## initially clean Rh(100) after adsorption of 7.0 H atoms per nm², simulation cell with a 1.15 nm² cross-section parallel to the surface
r2SCAN+rVV10 results
remark: its electronic state is in doubt
⟨q_Bader⟩, added H, CN_Rh = 2: -0.16 e
mean H-Rh bond length for added H bonded to 2 Rh: 1.752 Å